First-principles data

Within revPBE, AlSbO4 in I-4 (at 1.5 GPa) (remark: doubtful: it includes the strain energy of another functional's geometry) is found to have an enthalpy with the P3121 phase taken as zero of 27.05 meV/atom.

tetragonal La2FeScO6 in P4/mmm was studied in DFT (PBEsol) (remark: doubtful), where its largest local magnetic moment (spin contribution) equals 2.226 μB.

Within SevenNet-l3i5 (machine-learned potential), hexagonal LaZn2B in P6222 is found to have a stiffness matrix element C44 of 6.89 GPa and a Poisson's ratio (Hill) of 0.448.

Measurements on Sc2O3 (cubic, Ia-3) at ambient pressure find a density of 3.864 g/cm³ (298 K). rhombohedral Sc2O3 in R-3c (at 2 GPa) was studied in DFT (PBEsol), where its lattice constant a equals 5.308 Å, its unit cell dimension c equals 14.08 Å, its mass per unit volume equals 4.000 g/cc, its average nearest-neighbor distance ⟨d_NN⟩ equals 2.053 Å, its minimum distance from Sc to its nearest neighbors equals 2.053 Å and its first-shell Sc bond distance (max.) equals 2.180 Å.